First-principles data

compound & space group & theory & result \\
\hline
ZrTi2Bi & Cmcm & r²SCAN & largest local spin moment inside an integration sphere 0.70 Bohr magnetons \\
Sr2LaPd9 & P63/mmc & r²SCAN & interband ε_2 at 3 eV 12; interband ε_2 at 5 eV 6.4 \\
Cs3AuSi4 & Pmmn, No. 59 & r²SCAN & closest Si–Si contact distance 2.40 Å; shortest Au–Si distance 2.52 Å; shortest Cs–Au distance 3.64 Å \\
Zr3ZnIn & P21/m, No. 11 & r²SCAN & product of resistivity and electron mean free path along the least favourable axis 45.1 ×10⁻¹⁶ Ω m² \\
Ag6MgS4 & P42/nmc, No. 137 & r²SCAN & 4d-projected electron count per Ag site in the occupied bands 9.8; VBM-referenced center of mass of the occupied Ag 4d partial DOS -3.62 eV; 3p-projected electron count per S site in the occupied bands 5.1; VBM-referenced center of mass of the occupied S 3p partial DOS -3.14 eV \\
Y6C3TeS2 & C2/m, No. 12 & r²SCAN & average Bader charge of Y 1.86 e; average Bader charge of C -2.29 e; average Bader charge of Te -1.32 e; average Bader charge of S -1.48 e \\
Mg30ZnAlO32 & P4/mmm, No. 123 & r²SCAN & Zn 3d PDOS at E_F (states/eV/Zn atom) 0.005; Al 3p PDOS at E_F (states/eV/Al atom) 0.045; O 2p PDOS at E_F (states/eV/O atom) 0.030 \\
Sc4Pd5Pt4 & I4/m, No. 87 & r²SCAN & plasma energy 3.30 eV; RMS Fermi velocity 4.06 ×10⁵ m/s; ρ_0λ product 20.2 ×10⁻¹⁶ Ω m²; minimum unscreened plasma frequency 3.26 eV; ω_p,max 3.39 eV; ρλ product along the best axis 18.2 ×10⁻¹⁶ Ω m² \\
Ag2Sb3S6 & C2/m, No. 12 & r²SCAN & plasma energy 2.75 eV; RMS Fermi velocity 3.85 ×10⁵ m/s; ρ_0λ product 26.4 ×10⁻¹⁶ Ω m²; minimum unscreened plasma frequency 2.42 eV; ω_p,max 3.02 eV; ρλ product along the best axis 21.5 ×10⁻¹⁶ Ω m² \\
Ta6Mo5Pd & Immm, No. 71 & r²SCAN & V/N 17 Å^3/atom \\
CdSeO3·H2O & Pnma, No. 62 & r²SCAN+rVV10 & 2p-projected electron count per O site in the occupied bands 5.0; VBM-referenced center of mass of the occupied O 2p partial DOS -2.82 eV \\
La2Ag4Zn3In & P-4m2, No. 115 & r²SCAN & ħω_p (intraband, unscreened) 4.78 eV; minimum unscreened plasma energy over polarizations 4.15 eV; lowest plasmon energy 10.84 eV; plasmonic figure of merit −ε′/ε″ at 633 nm 0.75; solar absorptivity of the opaque material 31 %; luminous transmittance of a 10 nm thick film 38 % \\
RbCe2(PO4)3 & R-3c & r²SCAN & shortest P–O distance 1.54 Å; shortest Ce–O distance 2.23 Å; shortest Rb–O distance 3.00 Å \\
GeO2N & Pm & r²SCAN+rVV10 & bulk modulus divided by modulus of rigidity 1.51; longitudinal sound velocity 3.75 km/s; shear wave velocity 2.22 km/s; average speed of sound 2.46 km/s; Debye temperature 303 K; minimal lattice thermal conductivity (k_min) 0.78 W/m-K \\
Ca2TiNbN4 & P2/m & r²SCAN & interband ε_2 at 3 eV 9.0; interband ε_2 at 5 eV 5.0 \\
C6H12MgO14P2 & P-1, No. 2 & r²SCAN+rVV10 & m_h* (4° from b) 5.2 mₑ; hole effective mass at 4° from the normal to the bc plane 9.9 mₑ \\
CeCo3B2 & P6/mmm, No. 191 & r²SCAN & interband ε_2 at 0.5 eV 29; interband ε_2 at 0.75 eV 36; interband ε_2 at 1 eV 36; interband ε_2 at 1.25 eV 35; interband ε_2 at 1.5 eV 29; interband ε_2 at 2 eV 27 \\
KLa5V2O13 & C2/m, No. 12 & r²SCAN & 3p-projected electron count per K site in the occupied bands 5.9; VBM-referenced center of mass of the occupied K 3p partial DOS -12.27 eV; 5d-projected electron count per La site in the occupied bands 1.1; VBM-referenced center of mass of the occupied La 5d partial DOS -1.99 eV; 4f-projected electron count per La site in the occupied bands 0.2; VBM-referenced center of mass of the occupied La 4f partial DOS -1.04 eV \\
PbNpBO6 & C2, No. 5 & r²SCAN & ΔH_f -2.3 eV atom⁻¹ \\
Ta2Mn3Co & R-3m, No. 166 & r²SCAN & average on-site plus induced spin moment μ_s per Mn 1.99 Bohr magnetons; average on-site plus induced spin moment μ_s per Co 1.49 Bohr magnetons \\
Ti4Sn(PO4)6 & R-3 & r²SCAN & B_0 70 GPa \\
C22H20F4I2N4O2 & P-1, No. 2 & r²SCAN+rVV10 & 2p-projected electron count per C site in the occupied bands 2.6; VBM-referenced center of mass of the occupied C 2p partial DOS -5.24 eV; 1s-projected electron count per H site in the occupied bands 0.6; VBM-referenced center of mass of the occupied H 1s partial DOS -5.69 eV; 2p-projected electron count per O site in the occupied bands 4.7; VBM-referenced center of mass of the occupied O 2p partial DOS -2.95 eV \\
RaClF & P4/nmm, No. 129 & r²SCAN+rVV10 & effective mass of conduction electrons within the a–b plane 0.45 mₑ; c-axis electron effective mass 0.92 mₑ \\
Cu2CdGeTeS3 & Cm, No. 8 & r²SCAN & electron effective mass at 3° from c* 0.12 mₑ; b-axis electron effective mass 0.14 mₑ; m_e* (3° from [100]) 0.15 mₑ \\